[r²SCAN+rVV10] BaPaTaS6 (barium protactinium tantalum sulfide) (No. 163): electric field gradient Vzz at Ba = -1.33 ×10²¹ V/m², ηQ(Ba) = 0.00, Ba quadrupolar coupling constant CQ (absolute value) = 7.60 MHz, maximum barium nuclear quadrupole resonance (NQR) frequency = 3.80 MHz, electric field gradient Vzz at Pa = -2.91 ×10²¹ V/m², ηQ(Pa) = 0.00
[r²SCAN] Y2AgSi3 (yttrium silver silicide) (No. 69): electric field gradient Vzz at Ag = 3.73 ×10²¹ V/m², ηQ(Ag) = 0.19
[r²SCAN] Sc-Hf-Ni-Al compound ScHfNi2Al4 (No. 38): electric field gradient Vzz at Sc = -2.69 ×10²¹ V/m², ηQ(Sc) = 0.66, Sc quadrupolar coupling constant CQ (absolute value) = 14.3 MHz, maximum scandium nuclear quadrupole resonance (NQR) frequency = 2.93 MHz, electric field gradient Vzz at Hf = -18.4 ×10²¹ V/m², ηQ(Hf) = 0.56
[r²SCAN] Y3Hf3CoTe2 (yttrium hafnium cobalt telluride) (No. 189): electric field gradient Vzz at Y = 6.84 ×10²¹ V/m², ηQ(Y) = 0.97, electric field gradient Vzz at Hf = -14.6 ×10²¹ V/m², ηQ(Hf) = 0.16, Hf quadrupolar coupling constant CQ (absolute value) = 1194 MHz, maximum hafnium nuclear quadrupole resonance (NQR) frequency = 255 MHz
[r²SCAN] GaSnO2F (P4mm): electric field gradient Vzz at O = 5.11 ×10²¹ V/m², ηQ(O) = 0.37, O quadrupolar coupling constant CQ (absolute value) = 3.16 MHz, maximum oxygen nuclear quadrupole resonance (NQR) frequency = 0.924 MHz, electric field gradient Vzz at F = 11.0 ×10²¹ V/m², ηQ(F) = 0.00
[r²SCAN] La3Nb2N6 (lanthanum niobium nitride) (No. 139): electric field gradient Vzz at Nb = 14.9 ×10²¹ V/m², ηQ(Nb) = 0.00, Nb quadrupolar coupling constant CQ (absolute value) = 115 MHz, maximum niobium nuclear quadrupole resonance (NQR) frequency = 19.2 MHz
[r²SCAN] Zn4B2S6O25 (No. 147): electric field gradient Vzz at B = -0.91 ×10²¹ V/m², ηQ(B) = 0.00, B quadrupolar coupling constant CQ (absolute value) = 0.896 MHz, maximum boron nuclear quadrupole resonance (NQR) frequency = 0.448 MHz, electric field gradient Vzz at S = 2.29 ×10²¹ V/m², ηQ(S) = 0.51
[r²SCAN] LaAgGe2S6 (No. 15): electric field gradient Vzz at Ge = -4.52 ×10²¹ V/m², ηQ(Ge) = 0.36, Ge quadrupolar coupling constant CQ (absolute value) = 21.4 MHz, maximum germanium nuclear quadrupole resonance (NQR) frequency = 3.53 MHz
[r²SCAN+U] SrMnIrO6 (strontium manganese iridium oxide) (No. 149): electric field gradient Vzz at Sr = -5.15 ×10²¹ V/m², ηQ(Sr) = 0.00, Sr quadrupolar coupling constant CQ (absolute value) = 38.0 MHz, maximum strontium nuclear quadrupole resonance (NQR) frequency = 6.33 MHz, electric field gradient Vzz at Mn = 1.14 ×10²¹ V/m², ηQ(Mn) = 0.00
[r²SCAN] Zr6AlN (zirconium aluminum nitride) (No. 148): electric field gradient Vzz at Zr = -6.43 ×10²¹ V/m², ηQ(Zr) = 0.36, Zr quadrupolar coupling constant CQ (absolute value) = 27.4 MHz, maximum zirconium nuclear quadrupole resonance (NQR) frequency = 8.02 MHz, electric field gradient Vzz at Al = 0.82 ×10²¹ V/m², ηQ(Al) = 0.00
[r²SCAN+rVV10] CsI2 (cesium iodide) (No. 12): electric field gradient Vzz at Cs = 2.50 ×10²¹ V/m², ηQ(Cs) = 0.47, Cs quadrupolar coupling constant CQ (absolute value) = 0.207 MHz, maximum cesium nuclear quadrupole resonance (NQR) frequency = 0.043 MHz
[r²SCAN] RbTe2O6 (Fd-3m): electric field gradient Vzz at Rb = 0.00 ×10²¹ V/m², electric field gradient Vzz at Te = -6.23 ×10²¹ V/m², ηQ(Te) = 0.00, electric field gradient Vzz at O = 15.5 ×10²¹ V/m², ηQ(O) = 0.35, O quadrupolar coupling constant CQ (absolute value) = 9.59 MHz
[r²SCAN+U] Ba2MnTiO6 (barium manganese titanium oxide) (No. 166): electric field gradient Vzz at Ti = -0.43 ×10²¹ V/m², ηQ(Ti) = 0.00, Ti quadrupolar coupling constant CQ (absolute value) = 2.54 MHz, maximum titanium nuclear quadrupole resonance (NQR) frequency = 0.545 MHz
[r²SCAN] RaSrLuBiO6 (No. 7): electric field gradient Vzz at Ra = -10.9 ×10²¹ V/m², ηQ(Ra) = 0.20, electric field gradient Vzz at Sr = -3.24 ×10²¹ V/m², ηQ(Sr) = 0.18, Sr quadrupolar coupling constant CQ (absolute value) = 23.9 MHz, maximum strontium nuclear quadrupole resonance (NQR) frequency = 3.97 MHz
[r²SCAN+rVV10] La8Ir3PTe3 (No. 166): electric field gradient Vzz at P = -0.17 ×10²¹ V/m², ηQ(P) = 0.00, electric field gradient Vzz at Te = -6.83 ×10²¹ V/m², ηQ(Te) = 0.08
[r²SCAN] CaY8 (I4/mmm): electric field gradient Vzz at Ca = 0.80 ×10²¹ V/m², ηQ(Ca) = 0.38, Ca quadrupolar coupling constant CQ (absolute value) = 0.790 MHz, maximum calcium nuclear quadrupole resonance (NQR) frequency = 0.167 MHz
[r²SCAN+U] CoSn2V3(PO4)6 (No. 1): electric field gradient Vzz at Co = 9.44 ×10²¹ V/m², ηQ(Co) = 0.18, Co quadrupolar coupling constant CQ (absolute value) = 95.8 MHz, maximum cobalt nuclear quadrupole resonance (NQR) frequency = 20.5 MHz
[r²SCAN+U+rVV10] CeMn2I8 (cerium manganese iodide) (No. 12): electric field gradient Vzz at Mn = -1.34 ×10²¹ V/m², ηQ(Mn) = 0.42, Mn quadrupolar coupling constant CQ (absolute value) = 10.7 MHz, maximum manganese nuclear quadrupole resonance (NQR) frequency = 3.10 MHz
[r²SCAN+U] Mg2ZnMnO4 (magnesium zinc manganese oxide) (No. 121): electric field gradient Vzz at O = 2.88 ×10²¹ V/m², ηQ(O) = 0.65, O quadrupolar coupling constant CQ (absolute value) = 1.78 MHz, maximum oxygen nuclear quadrupole resonance (NQR) frequency = 0.500 MHz
[r²SCAN] Ca-Co-Ga compound CaCo2Ga2 (No. 129): electric field gradient Vzz at Ca = 0.22 ×10²¹ V/m², ηQ(Ca) = 0.00, Ca quadrupolar coupling constant CQ (absolute value) = 0.222 MHz, maximum calcium nuclear quadrupole resonance (NQR) frequency = 0.048 MHz
[r²SCAN+U] CaV3O(PO4)3 (No. 4): electric field gradient Vzz at Ca = -1.65 ×10²¹ V/m², ηQ(Ca) = 0.81, Ca quadrupolar coupling constant CQ (absolute value) = 1.63 MHz, maximum calcium nuclear quadrupole resonance (NQR) frequency = 0.325 MHz
[r²SCAN] Ti-Fe-Al compound Ti6FeAl2 (No. 189): electric field gradient Vzz at Fe = 9.10 ×10²¹ V/m², ηQ(Fe) = 0.02, electric field gradient Vzz at Al = 2.78 ×10²¹ V/m², ηQ(Al) = 0.07, Al quadrupolar coupling constant CQ (absolute value) = 9.86 MHz, maximum aluminum nuclear quadrupole resonance (NQR) frequency = 2.96 MHz
[r²SCAN] Ca-Ag-Zn compound Ca2Ag3Zn (No. 8): electric field gradient Vzz at Zn = 3.12 ×10²¹ V/m², ηQ(Zn) = 0.02, Zn quadrupolar coupling constant CQ (absolute value) = 9.20 MHz, maximum zinc nuclear quadrupole resonance (NQR) frequency = 2.76 MHz
[r²SCAN+rVV10] Cs2Pb2Te2Se (No. 12): electric field gradient Vzz at Te = -18.2 ×10²¹ V/m², ηQ(Te) = 0.47, electric field gradient Vzz at Se = 26.9 ×10²¹ V/m², ηQ(Se) = 0.16